Calculated properties

BaOsRhP2 [#119]; DFT (PBEsol); density of states within about 0.4 eV of the Fermi level: 0.399 states/eV per atom
Sb2Se2Te [#160], iron-for-antimony substitution (next to 3 Se and 3 Te), 1 in 14; DD-PBE0; computed widest gap near the Fermi level: 0.382 eV; computed gap between filled and empty levels: 0.382 eV; net spin moment of the cell: 5 μB; largest spin moment on one atom: 3.418 μB
HgInPSe [R3m], (11-20) surface, 8.4 Å film; DFT (PBEsol); ionization potential: 5.37 eV
Mg2SeI2 [#166], 2D slab, 3 layers; HSE06+D3; ionization potential: 6.74 eV
Bi2InO4F [C2/m], (010) surface, 3.4 Å film; hybrid DFT (HSE06); electron affinity: 2.65 eV
VIr3 [#221]; hybrid DFT (HSE06); density of states within about 0.4 eV of the Fermi level: 0.361 states/eV per atom
Au2Cu2SnSb(100) slab [#107], 4.2 Å film; hybrid DFT (HSE06) (remark: doubtful); work function: 4.11 eV
L12 Ni3Sn [#221], zinc-for-tin substitution, 1 in 8; DFT (PBEsol); substitution energy: 0.66 eV
Nb6Mn3O11 [#164], neutral vacancy on the niobium sublattice, 40-atom cell; DFT (PBEsol) (remark: not the ground state); net spin moment of the cell: 28.99 μB; largest spin moment on one atom: 4.198 μB
ZrRuAl [#189]; r2SCAN+SOC; density of states within about 0.2 eV of the Fermi level: 0.708 states/eV per atom
VPt2Ni [#22]; DFT (PBEsol); density of states within about 0.4 eV of the Fermi level: 1.022 states/eV per atom
NaAl2TaO6 [#148]; N12; formation energy: -2.66 eV per atom